Calculated properties

BaAl2H8 (barium aluminum hydride) (P4/mnc), (112) face / DFT (r2SCAN) (remark: perhaps lowered by a distortion) / specific surface energy 0.3 J/m^2
In2SnS (indium tin sulfide) (I-42d), (111) face / DFT (r2SCAN) / specific surface energy 0.5 J/m^2
(001) Sc4AsTe3 surface (I4/mmm) / r2SCAN+rVV10 / specific surface energy 0.6 J/m^2
Rb3Hg4Bi2 (C2/m), (100) surface / r2SCAN+rVV10 / specific surface energy 0.4 J/m^2